First-principles data

1. Mg2TiSiO6 (space group R3), -2% uniaxial strain along [1-100]: RPBE direction-averaged hole mass m_h (harmonic mean) 1.764 m_e, elastic strain energy 3.416 meV atom⁻¹, uniaxial normal stress (compression negative) -5.488 GPa
2. monoclinic ordered Cd0.75Zn0.25Se (space group P21), uniaxial [001] strain of +0.5%: GGA-PBEsol direction-averaged hole mass m_h (harmonic mean) 0.183 m_e, elastic strain energy 0.057 meV atom⁻¹, uniaxial normal stress (compression negative) 0.243 GPa
3. Ti3VNi2Al6 (space group P2/m): PET-OMat-S (machine-learned potential) lowest ω_opt(Γ) (< 0 if imaginary) 76.05 cm-1
4. Ga2AlNSb2 (space group Imm2): LDA cell volume per atom 20.7 Å³ per atom
5. orthorhombic In2NP (space group Pmc21), uniaxial [100] strain of -1%: GGA-PBEsol lowest ω_opt(Γ) (< 0 if imaginary) 58.42 cm-1
6. monoclinic HfNbAs4 (space group Cm): PET-OMat-S (machine-learned potential) bulk modulus B 95 GPa
7. hexagonal TaInSe2 (space group P-6m2): GGA-PBE (remark: doubtful: it includes the strain energy of another functional's geometry) formation energy -0.64 eV per atom
8. NbWTe4, two-dimensional crystal, uniaxial strain of +3% parallel to the shortest primitive vector: revPBE (remark: doubtful: the average over energy may be far from the value at the Fermi level itself, and can even change the other way) D(E) averaged from about 0.2 eV below to about 0.2 eV above E_F 0.668 states/eV per atom
9. tetragonal Sb2S2Te (space group I4/mmm), P = 1.5 GPa: r²SCAN length of lattice vector a 4.471 Å, cell length c 12.49 Å, volumetric mass density 5.790 g/cm3, average nearest-neighbour interatomic distance 2.837 Å, distance from tellurium to the closest atom in its first coordination shell 3.591 Å, maximum first-shell bond length around tellurium 3.840 Å
10. tetragonal PbCaSn2O6 (space group P4/mmm): SevenNet-l3i5 (machine-learned potential) elastic stiffness c44 64.98 GPa, Poisson's ratio (Hill) 0.273, longitudinal wave speed c_L in a polycrystal 5.958 km/s, polycrystalline transverse sound velocity 3.328 km/s, Debye temperature from elastic constants 460.5 K
11. B1 ZrC: LDA bulk modulus B 254 GPa [measured: bulk modulus = 206 GPa (298 K)]
12. trigonal LuScO3 (space group P3m1): LDA formation energy -3.98 eV per atom